{"formula": "Al3Zr4", "sg": "P6/mmm", "xc": "r2SCAN", "density of states N(E) averaged over approximately EF ± 0.2 eV [states/eV per atom]": 0.505}
{"formula": "Pt4Os", "sg": "I4/m", "xc": "WC", "density of states N(E) averaged over approximately EF ± 0.2 eV [states/eV per atom]": 1.002}
{"formula": "Ta3Se", "sg": "Pm-3n", "xc": "r2SCAN", "density of states N(E) averaged over approximately EF ± 0.2 eV [states/eV per atom]": 0.469}
{"formula": "HfTiCAs", "sg": "P63mc", "xc": "HSE06", "density of states N(E) averaged over approximately EF ± 0.2 eV [states/eV per atom]": 0.474}
{"formula": "Sn3Ge5", "sg": "P-4m2", "xc": "HSE06", "density of states N(E) averaged over approximately EF ± 0.2 eV [states/eV per atom]": 0.011}
{"formula": "PtCd5", "sg": "P-6m2", "xc": "HSE06", "density of states N(E) averaged over approximately EF ± 0.2 eV [states/eV per atom]": 0.266}
{"formula": "AgPdBa2C", "sg": "P4/mmm", "xc": "optB88-vdW", "density of states N(E) averaged over approximately EF ± 0.2 eV [states/eV per atom]": 0.536}
{"formula": "Cu2Ni3", "sg": "R-3m", "case": "external pressure of 8 GPa", "xc": "HISS", "density of states N(E) averaged over approximately EF ± 0.2 eV [states/eV per atom]": 0.357, "electron spin polarization in an energy window around EF [%]": -45.18, "maximum local spin moment [μ_B]": 1.128}